Simulation summary

According to r²SCAN, Cr1 Gd1 Ru4 Si3 (P4/nmm, tetragonal) has a volume of 15.0 Å³/atom.